Simulation summary

According to harmonic transition-state theory on r2SCAN+rVV10//rev-vdW-DF2, SiH3I* dissociation into SiH3* and I* on the Si-terminated C49-TiSi2(021) surface (a < c < b) (remark: the same calculation in rev-vdW-DF2 missed its lab check on barriers; it probably has a faster way to split; the saddle is mainly another motion than the bond's breaking; further bonds break past the saddle) has a decadic logarithm of the forward rate coefficient in s⁻¹ at 200 °C of 12.4, a decadic logarithm of the forward rate coefficient in s⁻¹ at 300 °C of 12.3, a decadic logarithm of the forward rate coefficient in s⁻¹ at 400 °C of 12.3, a base-10 logarithm of the per-site reverse rate constant in s⁻¹ at 300 °C and unit coverages of -2.8 and a base-10 logarithm of the reactive sticking coefficient at 300 °C of -1.1.

According to harmonic transition-state theory on RPBE//rev-vdW-DF2, CHCHCHCCHCHO(ads) → CHCHCHCCHCO(ads) + H(ads) on the Ir(111) surface has a decadic logarithm of the forward rate coefficient in s⁻¹ at 200 °C of 12.3, a decadic logarithm of the forward rate coefficient in s⁻¹ at 300 °C of 12.4, a decadic logarithm of the forward rate coefficient in s⁻¹ at 400 °C of 12.5 and a base-10 logarithm of the per-site reverse rate constant in s⁻¹ at 300 °C and unit coverages of 8.3.

At the harmonic transition-state theory on RPBE//rev-vdW-DF2 level, the reaction MoCl5* → MoCl4* + Cl* on Si-terminated tetragonal MoSi2(112) shows a decadic logarithm of the forward rate coefficient in s⁻¹ at 200 °C of 13.0, a decadic logarithm of the forward rate coefficient in s⁻¹ at 300 °C of 13.1, a decadic logarithm of the forward rate coefficient in s⁻¹ at 400 °C of 13.1, a base-10 logarithm of the per-site reverse rate constant in s⁻¹ at 300 °C and unit coverages of 5.7 and a base-10 logarithm of the reactive sticking coefficient at 300 °C of 0.0.

At the harmonic transition-state theory on RPBE//rev-vdW-DF2 level, PF* dissociation to F* and P* on the Ni/Si-terminated NiSi(111) surface shows a decadic logarithm of the forward rate coefficient in s⁻¹ at 200 °C of 7.2, a decadic logarithm of the forward rate coefficient in s⁻¹ at 300 °C of 8.1, a decadic logarithm of the forward rate coefficient in s⁻¹ at 400 °C of 8.7 and a base-10 logarithm of the per-site reverse rate constant in s⁻¹ at 300 °C and unit coverages of -6.5.

According to harmonic transition-state theory on r2SCAN+rVV10//rev-vdW-DF2, the surface reaction NH2* + O* ⟶ NH* + OH* on the Ru(0001) slab (remark: the same calculation in rev-vdW-DF2 missed its lab check on barriers) has a log10 k_fwd (s⁻¹ per site, unit coverages) at 200 °C of -0.1, a log10 k_fwd (s⁻¹ per site, unit coverages) at 300 °C of 2.2, a log10 k_fwd (s⁻¹ per site, unit coverages) at 400 °C of 3.9 and a base-10 logarithm of the per-site reverse rate constant in s⁻¹ at 300 °C and unit coverages of 2.0.

According to harmonic transition-state theory on rev-vdW-DF2, the reaction SiH2F* → SiH2* + F* on Mo(321) (remark: this method missed its lab check on barriers) has a decadic logarithm of the forward rate coefficient in s⁻¹ at 200 °C of 6.1, a decadic logarithm of the forward rate coefficient in s⁻¹ at 300 °C of 7.3, a decadic logarithm of the forward rate coefficient in s⁻¹ at 400 °C of 8.2 and a base-10 logarithm of the per-site reverse rate constant in s⁻¹ at 300 °C and unit coverages of 3.8.

According to harmonic transition-state theory on RPBE//rev-vdW-DF2, the reaction of adsorbed RhCl(CO)2 with adsorbed AlH3 to form adsorbed AlH3Cl and Rh(CO)2 on Rh(111) has a log10 k_fwd (s⁻¹ per site, unit coverages) at 200 °C of 2.7, a log10 k_fwd (s⁻¹ per site, unit coverages) at 300 °C of 4.2, a log10 k_fwd (s⁻¹ per site, unit coverages) at 400 °C of 5.4 and a base-10 logarithm of the per-site reverse rate constant in s⁻¹ at 300 °C and unit coverages of -4.7.

At the harmonic transition-state theory on rev-vdW-DF2 level, the reaction CH3CO* + O* → CH2CO* + OH* on W(110) (remark: this method missed its lab check on barriers) shows a log10 k_fwd (s⁻¹ per site, unit coverages) at 200 °C of -2.1, a log10 k_fwd (s⁻¹ per site, unit coverages) at 300 °C of 0.4, a log10 k_fwd (s⁻¹ per site, unit coverages) at 400 °C of 2.2 and a base-10 logarithm of the per-site reverse rate constant in s⁻¹ at 300 °C and unit coverages of 10.0.

At the harmonic transition-state theory on r2SCAN+rVV10//rev-vdW-DF2 level, the decomposition of adsorbed Ti(CH3C(CH2)CH3)F3 into adsorbed TiF3 and adsorbed CH3C(CH2)CH3 on the Al-terminated (110) surface of Al3Ti (remark: the same calculation in rev-vdW-DF2 missed its lab check on barriers; may include the slab's own magnetism; no saddle was found on the path) shows a decadic logarithm of the forward rate coefficient in s⁻¹ at 200 °C of 9.0, a decadic logarithm of the forward rate coefficient in s⁻¹ at 300 °C of 10.3, a decadic logarithm of the forward rate coefficient in s⁻¹ at 400 °C of 11.3 and a base-10 logarithm of the per-site reverse rate constant in s⁻¹ at 300 °C and unit coverages of 11.6.

According to harmonic transition-state theory on optB88-vdW//rev-vdW-DF2, the reaction Ta(N(CH3)2)3(NH)* → Ta(N(CH3)2)3* + NH* on N-terminated ε-TaN(10-11) (remark: the same calculation in rev-vdW-DF2 missed its lab check on barriers; the saddle has no imaginary mode on a rigid slab) has a decadic logarithm of the forward rate coefficient in s⁻¹ at 200 °C of 0.9, a decadic logarithm of the forward rate coefficient in s⁻¹ at 300 °C of 2.9, a decadic logarithm of the forward rate coefficient in s⁻¹ at 400 °C of 4.3 and a base-10 logarithm of the per-site reverse rate constant in s⁻¹ at 300 °C and unit coverages of 2.6.

At the harmonic transition-state theory on rev-vdW-DF2 level, the reaction SiCl2* → SiCl* + Cl* on Ni-terminated δ-Ni2Si(100) (axes b < a < c) (remark: this method missed its lab check on barriers) shows a decadic logarithm of the forward rate coefficient in s⁻¹ at 200 °C of 11.6, a decadic logarithm of the forward rate coefficient in s⁻¹ at 300 °C of 11.8, a decadic logarithm of the forward rate coefficient in s⁻¹ at 400 °C of 11.9, a base-10 logarithm of the per-site reverse rate constant in s⁻¹ at 300 °C and unit coverages of 10.3 and a base-10 logarithm of the reactive sticking coefficient at 300 °C of 0.0.

According to harmonic transition-state theory on RPBE//rev-vdW-DF2, MoO(OH)Cl2* → MoO2Cl2* + H* on the Si-terminated Mo3Si(110) surface has a decadic logarithm of the forward rate coefficient in s⁻¹ at 200 °C of 4.8, a decadic logarithm of the forward rate coefficient in s⁻¹ at 300 °C of 6.3, a decadic logarithm of the forward rate coefficient in s⁻¹ at 400 °C of 7.3 and a base-10 logarithm of the per-site reverse rate constant in s⁻¹ at 300 °C and unit coverages of 8.7.